{"formula": "clean Ti(0001)", "case": "surface Ti atom (bonded to H and 9 Ti; 0.1 Å below the adsorbate-free surface's top heavy atom; one of 2 alike) beside reacted SiMe3(NMe2) (split into C5H14NSi (on Ti) and H (on Ti)), at a coverage of 0.84/nm²", "xc": "r2SCAN+rVV10", "remark": "other products may be lower", "bond length d(Ti-H) [Å]": 1.98, "length of the shortest titanium–titanium bond [Å]": 2.72, "largest bonded Ti–Ti distance [Å]": 2.99}